According to PBEsol, the (010) Y4InN5 surface [Immm] (7.3 Å thick layer) has a γ_surf of 1.1 J/m2. According to vdW-DF-C09, the (100) MnP-type NiSi surface [Pnma] (10.4 Å thick layer) (remark: doubtful: it includes the strain energy of another functional's geometry) has a γ_surf of 2.7 J/m2. According to PET-OMat-S (machine-learned potential), the (100) surface of Cu3Se2 [P-421m] (6.2 Å film) has a γ_surf of 1.0 J/m2. At the LDA level, the (11-20) surface of wurtzite CdO [P63mc] (5.5 Å film) (remark: doubtful: it includes the strain energy of another functional's geometry) shows a γ_surf of 1.2 J/m2. As measured, CdO (Fm-3m) has a mean surface energy of 0.5 J/m² (rough surface enthalpy from heat of dissolution of powder, heat of solution calorimetry). At the PBE level, the (100) PdNiGe2 surface [Pmn21] (3.5 Å thick layer) (remark: doubtful: it includes the strain energy of another functional's geometry) shows a γ_surf of 1.0 J/m2. At the PBEsol level, the (001) Ru2GaBi surface [P21] (5.1 Å thick layer) shows a γ_surf of 0.8 J/m2. According to PBEsol, the (110) surface of TiTaSi4 [F222] (6.2 Å film) has a γ_surf of 2.7 J/m2. According to MACE-MPA-0 (machine-learned potential), the (0001) ScInO3 surface [R-3] (9.5 Å thick layer) has a γ_surf of 1.3 J/m2.